Computed values

r2SCAN meta-GGA gives Ca3MgSnTe5 in P3m1 a net magnetic moment of 0.0 μB per atom.

r2SCAN meta-GGA gives LaGeSe in P4/nmm a formation energy of -1.4 eV per atom.

r2SCAN meta-GGA predicts that Nb4MoGe5Sb5 in P4/nmm has a bulk modulus of 131 GPa.

r2SCAN meta-GGA gives TiNi8Rh3Pt5Zn2Al13 in P1 a net magnetic moment of 0.0 μB per atom.

r2SCAN meta-GGA predicts that the (10-1) surface of Zn5Ga16Sn3As24 in P2 has a surface energy of 0.9 J/m².

r2SCAN+U+rVV10 predicts that nickel molybdate in P-1 has a shear modulus of 53 GPa and a Young's modulus of 142 GPa.

r2SCAN meta-GGA gives BaIn4O7 in C2/c a net magnetic moment of 0.0 μB per atom.

r2SCAN meta-GGA predicts that Ba3V6O17(O2) in P1 has a formation energy of -2.7 eV per atom.